Task: estimate the VASP (r2SCAN) result for Si with 1.5×10¹³ cm⁻³ Ga at +0.3% strain (remark: the next with an even envelope).
Answer: splitting ΔE to the next level 22.0 meV

Q: What does VASP (r2SCAN) give for +0.45%-strained InP with cadmium doping of 1×10¹³ cm⁻³ (remark: the next with an even envelope)?
A: The splitting ΔE to the next level is 21.0 meV.